## KHfBr3 (potassium hafnium bromide) [P6_3/mmc, no. 194]
MACE-MPA-0 (machine-learned potential) results
highest Γ-point phonon frequency of the simulation cell: 167.0 cm-1

## SnGePt2O8 [Immm]
BEEF-vdW results
highest Γ-point phonon frequency of the simulation cell: 743.4 cm-1

## Pb6Se3STe2 [C2, no. 5]
PET-OMAD-S (machine-learned potential) results
highest Γ-point phonon frequency of the simulation cell: 157.5 cm-1
ΔH_mix relative to Pb3S2Te (Immm) and Pb3Se2Te (Immm): 0.688 meV per atom

## ordered In0.75Al0.25Sb0.5As0.5 [Amm2, no. 38]
PBEsol results
highest Γ-point phonon frequency of the simulation cell: 308.3 cm-1
ΔH_mix relative to In3AlSb4 (Amm2) and In3AlAs4 (Amm2): 23.96 meV per atom

## ordered H3In0.5Ga0.5NF3 [Cm, no. 8]
PBEsol+D3(BJ) results
highest Γ-point phonon frequency of the simulation cell: 3336 cm-1
ΔH_mix relative to H3GaNF3 (Aem2) and H3InNF3 (Aem2): -0.570 meV per atom

## As3PSe6 [Cm]
PET-OMat-S+D3(BJ) (machine-learned potential) results
highest Γ-point phonon frequency of the simulation cell: 354.6 cm-1

## Mg2Pb2As2O8ClF [C2, no. 5]
SevenNet-l3i5 (machine-learned potential) results
highest Γ-point phonon frequency of the simulation cell: 775.6 cm-1

## TiSnPtSe6 (titanium tin platinum selenide) [P312, no. 149]
LDA results
remark: doubtful: it relaxed to a cell whose proportions differ from the given one's by over 8%
highest Γ-point phonon frequency of the simulation cell: 236.2 cm-1

## HgAu2SiSTe3 [Cm, no. 8]
PBEsol results
highest Γ-point phonon frequency of the simulation cell: 478.4 cm-1

## Ca2ScTaO6 [Fm-3m]
MACE-MPA-0 (machine-learned potential) results
highest Γ-point phonon frequency of the simulation cell: 879.7 cm-1

## K2YScTe8 (potassium yttrium scandium telluride) [P422, no. 89]
LDA results
highest Γ-point phonon frequency of the simulation cell: 198.9 cm-1
ΔH_mix relative to KScTe4 (P4/nbm) and KYTe4 (P4/nbm): 0.379 meV per atom

## Ca2La2Ir8As7P [I4mm]
PET-OMat-S (machine-learned potential) results
highest Γ-point phonon frequency of the simulation cell: 330.0 cm-1

## BiBa9As2O3 [P-3m1, no. 164]
MACE-MPA-0 (machine-learned potential) results
highest Γ-point phonon frequency of the simulation cell: 209.2 cm-1

## HfTaCrN3 (hafnium tantalum chromium nitride) [C2/m, no. 12]
r2SCAN results
remark: doubtful
highest Γ-point phonon frequency of the simulation cell: 668.9 cm-1

## LiAuAgPO4 [I-4, no. 82]
PBEsol results
highest Γ-point phonon frequency of the simulation cell: 944.2 cm-1

## Ir4Pb3Ge (iridium lead germanide) [Pmm2, no. 25]
PET-OMAD-S (machine-learned potential) results
highest Γ-point phonon frequency of the simulation cell: 203.8 cm-1